First-principles data

crystal, case, theory, remark, apparent activation energy relative to the separated reactants [eV], transition-state energy relative to the adsorbed state [eV], "ETS(inhibited) − ETS(uninhibited), each at its best site [eV]"
clean tungsten (110) surface, "reaction HfCp(NMe2)3 → Hf(C5H5)(NMe2)2* + NMe2* (HfCp(NMe2)3 = (cyclopentadienyl)tris(dimethylamido)hafnium) at a full inhibitor layer of HCOOH (bound by HCOOH → CHO2* + ½ H2; 7.4 per nm²), 1.48 nm² supercell", optB88-vdW//r2SCAN+rVV10, "not checked against measurements; from a constrained structure, not a true saddle; the inhibitors move aside, over an unknown barrier", 3.85, 4.84, 6.08